DFT results

formula & space group & functional & remark & highest Γ-point phonon frequency [cm⁻¹] \\
\hline
CGaLa$_{2}$Ni & P4/mmm & HISS & without LO-TO splitting & 800 \\